DFT results

Q: What does HISS give for ScGa2Al3 in P-4m2?
A: The calculated Eg is 0.00 eV.

Q: What does PBEsol give for PbFCl-type BaFI?
A: The lowest optical phonon frequency at Γ (imaginary shown as negative) is 65.50 cm^-1, the orientationally averaged electronic relative permittivity εr,∞ is 3.885, the mean κ_lat (T = 300 K) is 1.668 W/m·K, the phonon thermal conductivity perpendicular to the c-axis at 300 K is 1.943 W/m·K, the lattice thermal conductivity κL along c at 300 K is 1.117 W/m·K and the isotopically pure lattice thermal conductivity κ_pure at 300 K, averaged over x, y and z is 1.669 W/m·K.

Task: estimate the LDA result for Ga2Al2P3Sb in Cmm2.
Answer: electron band mass 0.18 m_0

Task: estimate the PBEsol result for Li2ThGeSe4 in P2/m.
Answer: V/N 22.7 Å³ per atom

Q: What does evGW0@r²SCAN give for orthorhombic Ca₂PtO₄ in Cmmm?
A: The calculated Eg is 3.83 eV.

Q: What does HSE06 give for tetragonal AuGaTe₂ in I4̄2d (remark: doubtful: the gap is so narrow that the bands may be inverted)?
A: The hole conductivity effective mass (directional harmonic mean) is 0.060 m_0.

Task: estimate the PBEsol result for trigonal Mo₄Si₂CN in P3̄m1 (in the unit cell of Ti₄Si₂CN).
Answer: average DOS within approximately ±0.2 eV of the Fermi level 0.858 states/eV per atom

Task: estimate the optPBE-vdW result for tetragonal BaAu₂Si₂ in I4/mmm.
Answer: lowest optical phonon frequency at Γ (imaginary shown as negative) 46.09 cm^-1

Q: What does HSE06 give for rhombohedral KIBr₂ in R3̄m?
A: The V/N is 38.3 Å³ per atom.

Q: What does PBEsol give for rhombohedral Sc₂Co₃Ga in R3̄m (at a pressure of 10 GPa) (remark: without LO-TO splitting)?
A: The highest optical phonon frequency at Γ is 393 cm^-1.

Q: What does r²SCAN+SOC give for monoclinic Cs₂Cd₂SnTe₄ in C2/m?
A: The V/N is 38.9 Å³ per atom.

Q: What does r²SCAN+rVV10 give for rhombohedral TaMo₂N₃ in R32?
A: The enthalpy of formation is -0.82 eV per atom.

Q: What does rev-vdW-DF2 give for Cs3NaAuI2Cl in Pm (remark: doubtful: it includes the strain energy of another functional's geometry)?
A: The enthalpy of formation is -1.39 eV per atom.

Task: estimate the PET-MAD-S 1.6+D3(BJ) (machine-learned potential) result for monoclinic GaAlSe₃ in Cc.
Answer: enthalpy of formation -0.85 eV per atom

Task: estimate the MACE-MPA-0+D3(BJ) (machine-learned potential) result for monoclinic ThSe₂Cl₂ in C2/m (under biaxial strain of -3% in the (001) plane).
Answer: lowest optical phonon frequency at Γ (imaginary shown as negative) 53.18 cm^-1

Task: estimate the r²SCAN result for tetragonal Be₂Mg₂SeTe₃ in P4̄m2 (in the unit cell of Be₂Mg₂STe₃) (remark: without LO-TO splitting).
Answer: highest optical phonon frequency at Γ 498 cm^-1

Task: estimate the PET-OMAD-S+D3(BJ) (machine-learned potential) result for hexagonal LiO in P6₃/mmc (uniaxial strain ∥ [112̄0]: -0.5%).
Answer: mean κ_lat (T = 300 K) 8.661 W/m·K, phonon thermal conductivity perpendicular to the c-axis at 300 K 9.267 W/m·K, lattice thermal conductivity κL along c at 300 K 7.450 W/m·K and isotopically pure lattice thermal conductivity κ_pure at 300 K, averaged over x, y and z 8.762 W/m·K

Task: estimate the AM05+U result for O3-NaCoO2 in R-3m (-1% biaxial strain in the (0001) plane).
Answer: E(ε) − E(0) 2.398 meV per atom and mean in-plane stress σ∥ (positive = tensile) -3.870 GPa

Q: What does HSE06 give for rhombohedral YCrF₆ in R3̄ (under biaxial strain of -4.5% in the (0001) plane)?
A: The largest atomic spin magnetic moment is 2.578 Bohr magnetons, the E(ε) − E(0) is 4.356 meV per atom and the mean in-plane stress σ∥ (positive = tensile) is -0.780 GPa.

Task: estimate the AM05 result for rhombohedral MgCdO₂ in R3m (at a pressure of 4 GPa).
Answer: V/N 13.6 Å³ per atom

Q: What does PBEsol give for tetragonal Al₂Te₅ in I4/m?
A: The lowest optical phonon frequency at Γ (imaginary shown as negative) is 70.92 cm^-1, the mean κ_lat (T = 300 K) is 2.511 W/m·K, the phonon thermal conductivity perpendicular to the c-axis at 300 K is 2.261 W/m·K, the lattice thermal conductivity κL along c at 300 K is 3.013 W/m·K and the isotopically pure lattice thermal conductivity κ_pure at 300 K, averaged over x, y and z is 2.558 W/m·K.

Q: What does PET-OMat-S (machine-learned potential) give for orthorhombic CsBaBr₃ in Pnma?
A: The G_Hill is 6.39 GPa, the E_VRH is 16.60 GPa, the VRH Poisson's ratio is 0.299, the longitudinal sound speed in the polycrystalline material is 2.393 km/s, the transverse wave speed cT in a polycrystalline solid is 1.281 km/s and the Debye temperature (elastic) is 121.1 K.

Q: What does PBEsol give for orthorhombic ReRh₂ in Cmcm?
A: The V/N is 13.7 Å³ per atom.

Q: What does HSE06+D3(BJ) give for AlSeCl7 in P1?
A: The calculated Eg is 4.11 eV.

Q: What does r²SCAN give for orthorhombic RuLiO₃ in Pmmm?
A: The V/N is 11.3 Å³ per atom.

Task: estimate the PBEsol result for tetragonal TiPt₃ in I4/mmm.
Answer: ρab (phonon-limited, 300 K) 25.97 μΩ cm, phonon-limited electrical resistivity ρc at 300 K 13.15 μΩ cm, EPC constant λ 0.264 and 300 K electron mean free path 8.534 nm

Q: What does vdW-DF-cx give for trigonal TiNbAu in P3̄m1?
A: The V/N is 16.7 Å³ per atom.

Q: What does PET-OMat-S (machine-learned potential) give for hexagonal FeIr₃ in P6₃/mmc (remark: not the ground state)?
A: The V/N is 13.9 Å³ per atom.

Task: estimate the HSE06 result for Cu3Ti in Fm-3m.
Answer: bulk elastic modulus 140 GPa

Task: estimate the WC result for CaLiBi in I4/mmm.
Answer: enthalpy of formation -0.75 eV per atom

Task: estimate the r²SCAN+rVV10 result for hexagonal WMo₂Se₂Te₄ in P6̄m2 (under biaxial strain of -1.5% in the (0001) plane).
Answer: E(ε) − E(0) 6.297 meV per atom and mean in-plane stress σ∥ (positive = tensile) -2.791 GPa

Task: estimate the r²SCAN+rVV10 result for orthorhombic FePSe in Pmn2₁.
Answer: net magnetization 0.28 μ_B/atom